{"compound": "one substitutional Ni at a first-layer Si site on Si/Ti-terminated TiSi2(131) (C54 structure)", "system": "axes a < b < c, Ni relaxes off the site", "method": "rev-vdW-DF2", "vertical offset of Ni above the highest atoms of the clean substrate [Å]": -0.89, "Δr(Ni) relative to the lattice site [Å]": 1.15, "d_min(Ni–Si) [Å]": 2.17, "d_min(Ni–Ti) [Å]": 2.52, "q_Bader(Ni) [e]": -1.15, "greatest distance moved by a host atom [Å]": 0.44}
{"compound": "one Ni-for-Sc substitution 4.8 Å deep in ScSi(010) with Sc termination", "system": "axes c < a < b", "method": "rev-vdW-DF2", "vertical offset of Ni above the highest atoms of the clean substrate [Å]": -4.59, "Δr(Ni) relative to the lattice site [Å]": 0.76, "d_min(Ni–Si) [Å]": 2.37, "q_Bader(Ni) [e]": -0.34, "greatest distance moved by a host atom [Å]": 0.22}